First-principles data

Crystal & System & Functional & Remark & Gibbs energy barrier at 25 °C (largest rise from the reactants or any minimum reached first) [kJ/mol] \\
\hline
wet-etch reaction in which aqueous HF cleaves the P-O bond of PO(OH)$_2$-OPO(OH)$_2$ (a molecular model of phosphosilicate glass) & 3 further explicit waters, etchant at 1 mol/L, an alternative to the lowest path found, associative path & ωB97M-V/C-PCM//B3LYP-D4 & this method missed its lab check; rough, as a constrained structure stands in for a saddle & 91.3 \\